Calculations on a neutral Mo-on-Te antisite (MoTe) (site 2 of 4) in TaMo3S4Te4 in No. 6 (24-atom simulation cell, with respect to the elemental phases) with r²SCAN+rVV10 yield a formation enthalpy of 3.65 eV.
Calculations on a (001)-oriented Tl2CdGeS4 surface in No. 121 (13.0 Å thick film) with HSE yield a theoretical band-gap energy of 0.35 eV.